Calculations on Pt₃Cu₄ (space group R3̄, No. 148) with r²SCAN yield a ρ of 15.18 g/cm³, a formation energy ΔEcp relative to the most competing phases of 40 meV atom⁻¹, a cohesion energy of 4.79 eV atom⁻¹ and a DOS at EF of 0.58 per eV per atom.
Calculations on Ta₂NiGa₃ (space group P6₃/mmc, No. 194) with r²SCAN yield a shear modulus of 114 GPa and a modulus of elasticity in tension of 285 GPa.
Calculations on Sm₂FeIr₃(011̄5) (space group R3̄m, No. 166) with r²SCAN yield a surface energy of 1.89 J/m^2.
Calculations on MgAg₃Sn (space group Cmcm, No. 63) with r²SCAN yield an incompressibility of 78 GPa.
With r2SCAN0, we obtain for Hf₁₂Sn₃TaO₃₂ (space group P1, No. 1) a ρ of 9.19 g/cm³ and a formation energy ΔEcp relative to the most competing phases of 64 meV atom⁻¹.
With PBEsol, we obtain for the (311) surface of Ni5B2 (space group C2/c) (no spin) a vacuum work function of 5.12 eV.
With r²SCAN, we obtain for Ba₃La₂O₆ (space group P3̄m1, No. 164) a cell volume per atom of 19.4 A^3/atom.
With r²SCAN, we obtain for the (411) surface of ScPd4Au4 (space group I4/mmm) a surface energy of 1.38 J/m^2.
With HSE06, we obtain for Ga₂SnO₄ (space group Ama2, No. 40) a magnetic moment per atom of 0.00 μ_B/atom.
Calculations on ZrSe₂S (space group P2₁/m, No. 11) with G0W0 with spin-orbit coupling yield a computed band gap Eg of 1.49 eV.
With r²SCAN, we obtain for a neutral Mg vacancy in MgAgHg (space group I4mm) (Mg-rich) an E_f of 1.17 eV.
With r²SCAN, we obtain for a neutral missing O atom (v_{O}) in thallium iridate pyrochlore (O-rich) an E_f of 0.34 eV.
With r²SCAN, we obtain for ZrPdGa₂(041) (space group Cmcm, No. 63) a surface energy of 1.50 J/m^2.
With HSE06, we obtain for TlSmTe₂ (space group R3̄m, No. 166) (remark: 4f levels left out) a computed lowest direct bandgap of 1.82 eV.
With r²SCAN, we obtain for Ca₂NdNbO₆ (space group Pc, No. 7) a cell volume per atom of 13.4 A^3/atom.
With r2SCAN+rVV10, we obtain for HgZnSn₂Sb₄(121) (space group I4̄, No. 82) a surface energy of 0.55 J/m^2.